DFT results

Within DFT (r2SCAN), orthorhombic Sr2Au2Sn (space group Immm, #71) (remark: metallic, and in good metals electrons carry most of the heat) is found to have a bulk over shear modulus of 2.34, a longitudinal sound speed of 3.16 km/s, a transverse sound speed of 1.65 km/s, a mean sound speed of 1.84 km/s, a Debye temperature of 182 K and a minimum lattice thermal conductivity of 0.39 W/(m K).

Within DFT (r2SCAN), orthorhombic Ta2AgZn (space group Cmm2, #35) (remark: metallic, and in good metals electrons carry most of the heat) is found to have a bulk over shear modulus of 3.09, a longitudinal sound speed of 4.02 km/s, a transverse sound speed of 1.91 km/s, a mean sound speed of 2.15 km/s, a Debye temperature of 250 K and a minimum lattice thermal conductivity of 0.67 W/(m K).

Within r2SCAN+U, tetragonal BaSr2MnO5 (space group I4/mcm, #140) is found to have a bulk over shear modulus of 1.71, a longitudinal sound speed of 5.46 km/s, a transverse sound speed of 3.13 km/s, a mean sound speed of 3.47 km/s, a Debye temperature of 416 K and a minimum lattice thermal conductivity of 1.1 W/(m K).

tetragonal Ba4ZrAs4 (space group P4_2/nmc, #137) was studied in r2SCAN+rVV10, where its bulk over shear modulus equals 2.40, its longitudinal sound speed equals 3.55 km/s, its transverse sound speed equals 1.84 km/s, its mean sound speed equals 2.05 km/s, its Debye temperature equals 187 K and its minimum lattice thermal conductivity equals 0.37 W/(m K).

rhombohedral NaYbSe2 (space group R-3m, #166) was studied in DFT (r2SCAN), where its bulk over shear modulus equals 1.68, its longitudinal sound speed equals 3.50 km/s, its transverse sound speed equals 2.02 km/s, its mean sound speed equals 2.24 km/s, its Debye temperature equals 228 K and its minimum lattice thermal conductivity equals 0.49 W/(m K).

EuSnP (space group P4/nmm) was studied in r2SCAN+rVV10 (remark: metallic, and in good metals electrons carry most of the heat), where its bulk over shear modulus equals 1.50, its longitudinal sound speed equals 3.98 km/s, its transverse sound speed equals 2.36 km/s, its mean sound speed equals 2.62 km/s, its Debye temperature equals 263 K and its minimum lattice thermal conductivity equals 0.55 W/(m K).

Within r2SCAN+rVV10, monoclinic Ca(OH)I (space group C2/m, #12) is found to have a bulk over shear modulus of 2.53, a longitudinal sound speed of 3.59 km/s, a transverse sound speed of 1.83 km/s, a mean sound speed of 2.05 km/s, a Debye temperature of 222 K and a minimum lattice thermal conductivity of 0.54 W/(m K).

SmVO4 (space group I41/a) was studied in DFT (r2SCAN), where its bulk over shear modulus equals 2.48, its longitudinal sound speed equals 6.29 km/s, its transverse sound speed equals 3.22 km/s, its mean sound speed equals 3.61 km/s, its Debye temperature equals 464 K and its minimum lattice thermal conductivity equals 1.3 W/(m K).

rhombohedral La4In3 (space group R-3, #148) was studied in DFT (r2SCAN) (remark: metallic, and in good metals electrons carry most of the heat), where its bulk over shear modulus equals 2.37, its longitudinal sound speed equals 3.09 km/s, its transverse sound speed equals 1.61 km/s, its mean sound speed equals 1.80 km/s, its Debye temperature equals 170 K and its minimum lattice thermal conductivity equals 0.35 W/(m K).

NdCu3Fe4O12 (space group Im-3) was studied in r2SCAN+U, where its bulk over shear modulus equals 2.01, its longitudinal sound speed equals 7.53 km/s, its transverse sound speed equals 4.12 km/s, its mean sound speed equals 4.59 km/s, its Debye temperature equals 632 K and its minimum lattice thermal conductivity equals 1.9 W/(m K).

Within DFT (r2SCAN), orthorhombic Y12Co5In (space group Immm, #71) (remark: metallic, and in good metals electrons carry most of the heat) is found to have a bulk over shear modulus of 1.80, a longitudinal sound speed of 4.19 km/s, a transverse sound speed of 2.37 km/s, a mean sound speed of 2.63 km/s, a Debye temperature of 269 K and a minimum lattice thermal conductivity of 0.58 W/(m K).

trigonal Zr3Mn8Zn (space group P3m1, #156) was studied in DFT (r2SCAN) (remark: metallic, and in good metals electrons carry most of the heat), where its bulk over shear modulus equals 1.30, its longitudinal sound speed equals 4.82 km/s, its transverse sound speed equals 2.97 km/s, its mean sound speed equals 3.27 km/s, its Debye temperature equals 387 K and its minimum lattice thermal conductivity equals 0.94 W/(m K).

triclinic C14H18O12S2Zn (space group P-1, #2) was studied in r2SCAN+rVV10, where its bulk over shear modulus equals 2.82, its longitudinal sound speed equals 4.57 km/s, its transverse sound speed equals 2.24 km/s, its mean sound speed equals 2.52 km/s, its Debye temperature equals 359 K and its minimum lattice thermal conductivity equals 1.2 W/(m K).

Within DFT (r2SCAN), monoclinic LaMg9Pd3 (space group C2/m, #12) (remark: metallic, and in good metals electrons carry most of the heat) is found to have a bulk over shear modulus of 2.38, a longitudinal sound speed of 4.69 km/s, a transverse sound speed of 2.44 km/s, a mean sound speed of 2.73 km/s, a Debye temperature of 297 K and a minimum lattice thermal conductivity of 0.71 W/(m K).

tetragonal Ta2Nb5 (space group I4/mmm, #139) was studied in DFT (r2SCAN) (remark: metallic, and in good metals electrons carry most of the heat), where its bulk over shear modulus equals 6.10, its longitudinal sound speed equals 4.52 km/s, its transverse sound speed equals 1.66 km/s, its mean sound speed equals 1.88 km/s, its Debye temperature equals 214 K and its minimum lattice thermal conductivity equals 0.63 W/(m K).

Within r2SCAN+U, triclinic CoNb3(PO4)6 (space group P1, #1) is found to have a bulk over shear modulus of 1.99, a longitudinal sound speed of 5.90 km/s, a transverse sound speed of 3.23 km/s, a mean sound speed of 3.60 km/s, a Debye temperature of 445 K and a minimum lattice thermal conductivity of 1.2 W/(m K).

C7H6FNO (space group P21/c) was studied in r2SCAN+rVV10, where its bulk over shear modulus equals 2.30, its longitudinal sound speed equals 3.64 km/s, its transverse sound speed equals 1.91 km/s, its mean sound speed equals 2.14 km/s, its Debye temperature equals 299 K and its minimum lattice thermal conductivity equals 0.92 W/(m K).

Within DFT (r2SCAN), orthorhombic Ba2AuZn3 (space group Fmmm, #69) (remark: metallic, and in good metals electrons carry most of the heat) is found to have a bulk over shear modulus of 3.61, a longitudinal sound speed of 2.78 km/s, a transverse sound speed of 1.25 km/s, a mean sound speed of 1.41 km/s, a Debye temperature of 138 K and a minimum lattice thermal conductivity of 0.32 W/(m K).

tetragonal Pd4Zn2InSn (space group P4/mmm, #123) was studied in DFT (r2SCAN) (remark: metallic, and in good metals electrons carry most of the heat), where its bulk over shear modulus equals 5.07, its longitudinal sound speed equals 4.22 km/s, its transverse sound speed equals 1.67 km/s, its mean sound speed equals 1.89 km/s, its Debye temperature equals 224 K and its minimum lattice thermal conductivity equals 0.67 W/(m K).

Within DFT (r2SCAN), cubic VCoIrGa (space group F-43m, #216) is found to have a bulk over shear modulus of 2.74, a longitudinal sound speed of 5.37 km/s, a transverse sound speed of 2.66 km/s, a mean sound speed of 2.99 km/s, a Debye temperature of 378 K and a minimum lattice thermal conductivity of 1.1 W/(m K).

orthorhombic La4CuSi3 (space group Pmm2, #25) was studied in DFT (r2SCAN) (remark: metallic, and in good metals electrons carry most of the heat), where its bulk over shear modulus equals 1.88, its longitudinal sound speed equals 4.26 km/s, its transverse sound speed equals 2.37 km/s, its mean sound speed equals 2.64 km/s, its Debye temperature equals 266 K and its minimum lattice thermal conductivity equals 0.57 W/(m K).

orthorhombic Ba3BPS7 (space group Pnma, #62) was studied in r2SCAN+rVV10, where its bulk over shear modulus equals 2.08, its longitudinal sound speed equals 4.06 km/s, its transverse sound speed equals 2.20 km/s, its mean sound speed equals 2.45 km/s, its Debye temperature equals 248 K and its minimum lattice thermal conductivity equals 0.54 W/(m K).

Within DFT (r2SCAN), orthorhombic ZrAuZn2 (space group Cmcm, #63) (remark: metallic, and in good metals electrons carry most of the heat) is found to have a bulk over shear modulus of 2.84, a longitudinal sound speed of 4.24 km/s, a transverse sound speed of 2.08 km/s, a mean sound speed of 2.33 km/s, a Debye temperature of 270 K and a minimum lattice thermal conductivity of 0.71 W/(m K).

Within DFT (r2SCAN), tetragonal Mg5Pt4Zn4 (space group I4/m, #87) (remark: metallic, and in good metals electrons carry most of the heat) is found to have a bulk over shear modulus of 3.56, a longitudinal sound speed of 3.91 km/s, a transverse sound speed of 1.77 km/s, a mean sound speed of 1.99 km/s, a Debye temperature of 232 K and a minimum lattice thermal conductivity of 0.63 W/(m K).

Within DFT (r2SCAN), monoclinic Pd8AuSe2 (space group Cm, #8) (remark: metallic, and in good metals electrons carry most of the heat) is found to have a bulk over shear modulus of 5.83, a longitudinal sound speed of 4.00 km/s, a transverse sound speed of 1.50 km/s, a mean sound speed of 1.70 km/s, a Debye temperature of 200 K and a minimum lattice thermal conductivity of 0.61 W/(m K).

tetragonal Sc2WRu5Si2 (space group P4/mbm, #127) was studied in DFT (r2SCAN) (remark: metallic, and in good metals electrons carry most of the heat), where its bulk over shear modulus equals 1.91, its longitudinal sound speed equals 6.48 km/s, its transverse sound speed equals 3.60 km/s, its mean sound speed equals 4.01 km/s, its Debye temperature equals 483 K and its minimum lattice thermal conductivity equals 1.2 W/(m K).

Within DFT (r2SCAN), Zr4RhPd (space group Cmmm) (remark: metallic, and in good metals electrons carry most of the heat) is found to have a bulk over shear modulus of 2.61, a longitudinal sound speed of 5.03 km/s, a transverse sound speed of 2.53 km/s, a mean sound speed of 2.84 km/s, a Debye temperature of 313 K and a minimum lattice thermal conductivity of 0.77 W/(m K).

Within r2SCAN+rVV10, rhombohedral AuIrTe2 (space group R-3m, #166) is found to have a bulk over shear modulus of 3.82, a longitudinal sound speed of 3.52 km/s, a transverse sound speed of 1.55 km/s, a mean sound speed of 1.75 km/s, a Debye temperature of 174 K and a minimum lattice thermal conductivity of 0.41 W/(m K).

Within DFT (r2SCAN), LaPd2Zn (space group R-3m) (remark: metallic, and in good metals electrons carry most of the heat) is found to have a bulk over shear modulus of 3.04, a longitudinal sound speed of 3.87 km/s, a transverse sound speed of 1.85 km/s, a mean sound speed of 2.08 km/s, a Debye temperature of 227 K and a minimum lattice thermal conductivity of 0.56 W/(m K).

tetragonal La2Co3RuGe4 (space group P-4m2, #115) was studied in DFT (r2SCAN) (remark: metallic, and in good metals electrons carry most of the heat), where its bulk over shear modulus equals 1.65, its longitudinal sound speed equals 5.06 km/s, its transverse sound speed equals 2.93 km/s, its mean sound speed equals 3.25 km/s, its Debye temperature equals 372 K and its minimum lattice thermal conductivity equals 0.90 W/(m K).

MgNi2Ge (space group P63/mmc) was studied in DFT (r2SCAN) (remark: metallic, and in good metals electrons carry most of the heat), where its bulk over shear modulus equals 1.64, its longitudinal sound speed equals 5.44 km/s, its transverse sound speed equals 3.16 km/s, its mean sound speed equals 3.50 km/s, its Debye temperature equals 436 K and its minimum lattice thermal conductivity equals 1.1 W/(m K).

Within DFT (r2SCAN), orthorhombic BaSrTa2O7 (space group Immm, #71) is found to have a bulk over shear modulus of 1.73, a longitudinal sound speed of 5.64 km/s, a transverse sound speed of 3.22 km/s, a mean sound speed of 3.58 km/s, a Debye temperature of 438 K and a minimum lattice thermal conductivity of 1.1 W/(m K).